We ran r²SCAN on Ti on the Si site at the (111) twin boundary in MnP-type NiSi (most open Si substitutional site, solute coverage 1/1.14 nm⁻²) (remark: not checked against measurements) and found that its solute segregation energy, referenced to a substitutional site in bulk NiSi (negative values favour segregation) is -0.13 eV. When I* on Al-terminated Al3Ta(110) with C preadsorbed at a coverage of 8.6 nm⁻² (A = 1.4 nm²) is calculated with rev-vdW-DF2 (remark: the surface itself rearranges; the layer rearranges into a lower form than its reference; the layer has a lower arrangement that the search missed; may include a further rebuilding of the surface), the adsorbate-induced work function change is -0.12 eV and the highest harmonic vibrational frequency of the adsorbate is 119 1/cm.